Calculated properties

Mg2InAl3O8 in Cm, monoclinic, -2.4% (100) biaxial strain / PBEsol+D3(BJ) (remark: doubtful) / hole mass (harmonic mean over directions) 3.876 m_e
Ga2AlPAs2 in P3m1, trigonal, +1.5% (11-20) biaxial strain / PBEsol / hole mass (harmonic mean over directions) 0.126 m_e / energy relative to the unstrained cell 4.837 meV/atom / mean in-plane stress, positive in tension 2.325 GPa
GaAlP2 in Pmn2_1, orthorhombic, at the lattice parameters of GaAlAs2 / PBE / hole mass (harmonic mean over directions) 0.211 m_e
Ge2ZrTiO6 in P4/mmm, tetragonal / PBE (remark: doubtful) / hole mass (harmonic mean over directions) 1.648 m_e
Li2CdSnS4 in Pmn2_1, orthorhombic, +1.2% (001) biaxial strain / rev-vdW-DF2 / hole mass (harmonic mean over directions) 0.597 m_e
MgZnTe2 in P-4m2, +2.4% biaxial strain in the (110) plane / SCAN / hole mass (harmonic mean over directions) 0.308 m_e
Na2Cd3Te4 in P-43m / MS2 / hole mass (harmonic mean over directions) 0.305 m_e
InGa2P2As in Imm2 / PBEsol / hole mass (harmonic mean over directions) 0.121 m_e
SbAsNb2O8 in P1, triclinic / LDA / hole mass (harmonic mean over directions) 0.954 m_e
MgZn2O3 in P3m1, trigonal, -1.5% (10-10) biaxial strain / PBE / hole mass (harmonic mean over directions) 0.787 m_e / energy relative to the unstrained cell 3.286 meV/atom / mean in-plane stress, positive in tension -2.644 GPa
KBiHf2O6 in C2/m, monoclinic / PBE / hole mass (harmonic mean over directions) 0.717 m_e / shear modulus (Hill average) 34.50 GPa / Young's modulus (Hill average) 90.48 GPa / Poisson's ratio (Hill average) 0.311 / longitudinal speed of sound in a polycrystal 4.486 km/s
LiBiO3 in R-3c, rhombohedral, -1% (0001) biaxial strain / PBEsol (remark: doubtful) / hole mass (harmonic mean over directions) 2.748 m_e
ScInO3 in R32, rhombohedral, under biaxial strain of +2% in the (0001) plane, other dimensions fixed / r2SCAN / hole mass (harmonic mean over directions) 1.531 m_e / mean in-plane stress, positive in tension 8.469 GPa
YSc2InN4 in P2/m, monoclinic / LAK / hole mass (harmonic mean over directions) 0.478 m_e
beta-Si3N4 in P6_3/m, hexagonal / PBE+D3(BJ) / hole mass (harmonic mean over directions) 1.037 m_e
NaRb3H4 in C2, monoclinic / revPBE+D3 (remark: doubtful) / hole mass (harmonic mean over directions) 1.916 m_e